DFT results

transition-state theory on HSE06-D3(BJ)//r2SCAN+rVV10 gives the etch step (*N)(*O)2Si(NH2) + HF(g) → (*N)(*O)2SiF + NH3(g) (HF replacing NH2, with a neighbouring group of the surface as the proton's relay) on amorphous Si2N2O with 1.7 NH2, 3.4 OH and 3.4 NH per nm² (at the Si that starts bonded to O at 1.63, O at 1.64, N at 1.71 and N at 1.72 Å, whose 1.71 Å bond breaks, 1.18 nm² cell) (remark: r2SCAN+rVV10 missed its lab check on barriers; its edge-sharing tetrahedra may be unusually reactive; one patch of a glass that a learned potential made; one site of one small amorphous model; the surface is metastable, as it has a lower form) a log10 of the rate of crossing the barrier in s⁻¹ (from the gas at 1 Torr, per free site, 250 °C) of 1.1, a log10 of the rate of crossing the barrier in s⁻¹ (from the gas at 1 Torr, per free site, 600 °C) of 0.9, a log10 of the rate constant of crossing the barrier in s⁻¹ (from the adsorbed state, 25 °C) of -2.6, a log10 of the rate constant of crossing the barrier in s⁻¹ (from the adsorbed state, 250 °C) of 3.4 and a log10 of the rate constant of crossing the barrier in s⁻¹ (from the adsorbed state, 600 °C) of 6.6.
transition-state theory on r2SCAN+rVV10 predicts that the ligand transfer F* + PCl3 → Cl* + PFCl2, which hands Cl to a top Hf atom (originally bonded to 5 F and 3 O) on fluorinated monoclinic HfO2(-111), with 18.3 F per nm² (1.31 nm² cell) (remark: this method missed its lab check on barriers; a lower path may exist; the starting site has a lower form; the surface is metastable, as it has a lower form) has a log10 of the rate of crossing the barrier in s⁻¹ (from the gas at 1 Torr, per free site, 150 °C) of -11.6, a log10 of the rate of crossing the barrier in s⁻¹ (from the gas at 1 Torr, per free site, 250 °C) of -9.3, a log10 of the rate of crossing the barrier in s⁻¹ (from the gas at 1 Torr, per free site, 350 °C) of -7.7, a log10 of the rate constant of crossing the barrier in s⁻¹ (from the adsorbed state, 150 °C) of -5.8, a log10 of the rate constant of crossing the barrier in s⁻¹ (from the adsorbed state, 250 °C) of -2.4 and a log10 of the rate constant of crossing the barrier in s⁻¹ (from the adsorbed state, 350 °C) of -0.1.